With DFT (r2SCAN), we obtain for AgAuZn6 in R-3 an average interband ε₂ between 800 and 2500 nm of 34.
Calculations on Y5Si3H in #193 with DFT (r2SCAN) yield an average interband ε₂ between 800 and 2500 nm of 20.
With DFT (r2SCAN), we obtain for ZnPt2Rh in #123 an average interband ε₂ between 800 and 2500 nm of 51.
Calculations on Pt6Pd3Ca2Sr in #166 with DFT (r2SCAN) yield an average interband ε₂ between 800 and 2500 nm of 42.
Calculations on AlMn2Si in #139 with DFT (r2SCAN) yield an average interband ε₂ between 800 and 2500 nm of 24.
With DFT (r2SCAN), we obtain for WPd6Zn in P4/mmm an average interband ε₂ between 800 and 2500 nm of 51.
Calculations on Pd5Pt6Al in Immm with DFT (r2SCAN) yield an average interband ε₂ between 800 and 2500 nm of 62.
Calculations on MoTi2C3 in #62 with DFT (r2SCAN) yield an average interband ε₂ between 800 and 2500 nm of 36.
Calculations on La4Bi3N2 in C2/m with r2SCAN+rVV10 yield an average interband ε₂ between 800 and 2500 nm of 8.5.
Calculations on Bi2Ag3Pd4 in #164 with DFT (r2SCAN) yield an average interband ε₂ between 800 and 2500 nm of 30.
Calculations on Sn2AgMgSr in #119 with DFT (r2SCAN) yield an average interband ε₂ between 800 and 2500 nm of 11.
Calculations on MgLa3C4 in #12 with DFT (r2SCAN) yield an average interband ε₂ between 800 and 2500 nm of 24.
With DFT (r2SCAN), we obtain for Ga5PtSc in #123 an average interband ε₂ between 800 and 2500 nm of 28.
With DFT (r2SCAN), we obtain for VTi2B4 in #71 an average interband ε₂ between 800 and 2500 nm of 34.
With DFT (r2SCAN), we obtain for Zn4AuLa2Si3 in #115 an average interband ε₂ between 800 and 2500 nm of 32.
Calculations on Ta2AgTe4 in #6 with r2SCAN+rVV10 yield an average interband ε₂ between 800 and 2500 nm of 12.